Simulation summary

HfPS (P4/nmm, #129) by MACE-MPA-0 (machine-learned potential) -> mean atomic volume 16 Å^3/atom